amorphous InGaZnO4 quenched at 270 K/ps, O atom (bonded to 1 In, 1 Ga and 1 Zn; to 1 In, 1 Ga and 2 Zn without the defect; 3.13 Å from the defect) at interstitial H (charge -1; as a hydroxyl; nearest metals Zn at 2.5 Å, Ga at 2.6 Å, Zn at 2.6 Å, Ga at 2.8 Å and In at 2.8 Å) / HSE06 on r²SCAN geometries (remark: such values missed their lab check; a learned potential made the glass; it may ionize in a larger cell; metals trap two of the electrons, and in HSE06 such forms are almost never as stable as charge +1) / ¹⁷O quadrupole coupling constant (C_Q): 4.64 MHz